Simulation summary

Formula	Space group	System	Method	Remark	Bulk modulus K [GPa]
Ag2CdSiSe3Te	Cm	at 0.5 GPa	r2SCAN	-	50
NaMnO2	P-1	-	PET-OMat-S (machine-learned potential)	-	89
Co2PtNi	Pmmm	-	r2SCAN	-	224
CsK2Au3Sb2	R-3m	-	PBEsol	-	22
Zn4O3Se	I-42m	on the lattice of Zn4O3S	MACE-MPA-0 (machine-learned potential)	-	128
Sr2HfPbO6	R3	-	SevenNet-0 (machine-learned potential)	-	119
Zr5C4	R-3m	-	MACE-MPA-0 (machine-learned potential)	-	194
RbBeP	P63/mmc	-	HSE06	-	46
ZnHg2S2Se	C2	-	PBEsol	-	34
CdHg4Te5	I-4	-	PET-OMAD-S (machine-learned potential)	-	38
NbIr2Fe	Cmcm	-	MACE-MPA-0 (machine-learned potential)	-	262
CuPtNiGa	P4/nmm	-	MACE-MPA-0 (machine-learned potential)	-	171
Ti2WP2	P4/mbm	-	PBEsol	-	199
FePt5	Cmmm	-	EAM (force field)	-	282
TaSTe	F-43m	on the lattice of HfSTe	PET-OMat-S (machine-learned potential)	-	25
Au7Al3	C2/m	-	EAM (force field)	doubtful: it relaxed to a cell whose proportions differ from the given one's by over 8%	129
Ru5CoPd3Pt	Pmm2	-	MACE-MPA-0 (machine-learned potential)	-	244
Bi2ScS4Cl	C2/m	-	PET-OMAD-S (machine-learned potential)	-	49
CsRbPdC2	P3m1	-	HISS+SOC	-	32
CsNa2AsO4	I-42m	-	MACE-MPA-0+D3(BJ) (machine-learned potential)	-	46
MnRh3Al2	P4/mmm	-	MACE-MPA-0 (machine-learned potential)	not the ground state	194
La4Au3Li	Pmm2	on the lattice of La4Au3Zn	SevenNet-0 (machine-learned potential)	-	53
Hf2Sn2S7Se	P3m1	-	rVV10	-	37
Ga4AlB3P8	Pmm2	-	PET-OMat-S (machine-learned potential)	-	100